DFT-PBEsol gives ScMg₃ [Imm2, no. 44] a mean interatomic distance between magnesium and its 12 nearest neighbouring atoms of 3.188 angstrom.